When an inhibitor layer of 1-octanethiol (bound by OctSH + OH* → C8H17S* + H2O) on amorphous HfO2 with 6.7 OH per nm² (1.19 nm² cell) is calculated with r²SCAN+rVV10 (remark: this method missed its lab check on layers' densities and losses; one patch of a glass that a learned potential made), the reaction energy per added molecule (from 0 to 0.8 per nm²) is -0.59 eV.